Calculated properties

cubic ordered Ba₀.₅Sr₀.₅Hf₀.₅Zr₀.₅O₃ [F-43m] by DFT-LDA => mean atomic volume 13.9 Å³/atom
SbB2P3 [Cmcm] by PET-OMat-S (machine-learned potential) => mean atomic volume 19.7 Å³/atom
cubic RuNi [Pm-3m] by DFT (PBE) => mean atomic volume 12.4 Å³/atom
tetragonal Ta₂Ir₃Cu₃ [P-4m2], at 15 GPa by PET-OMat-S (machine-learned potential) => mean atomic volume 13.6 Å³/atom
orthorhombic Si₃Ge₂Sn [Imm2] by DFT-LDA => mean atomic volume 22.3 Å³/atom
tetragonal WS₃ [P4/nmm] by DFT (PBE) => mean atomic volume 33.0 Å³/atom
trigonal TaWS₂Se₂ [P3m1], +0.5% biaxial strain in the (0001) plane by r2SCAN+D3(BJ) => mean atomic volume 20.2 Å³/atom
monoclinic MnFe₄Ni₁₁ [Cm], +2.4% biaxial strain in the (010) plane by MEAM (force field) => mean atomic volume 11.6 Å³/atom
InGaAlP3 [P3m1], -1% biaxial strain in the (10-10) plane by DFT (PBE) => mean atomic volume 22.4 Å³/atom
hexagonal Co₂AgAl [P-6m2] by WC => mean atomic volume 12.8 Å³/atom
monoclinic LuYNi₄Si₄ [C2/m], +1.5% biaxial strain in the (001) plane by DFT (PBEsol) => mean atomic volume 14.6 Å³/atom
In5GaP6 [Pm] by PET-OMat-S (machine-learned potential) => mean atomic volume 25.5 Å³/atom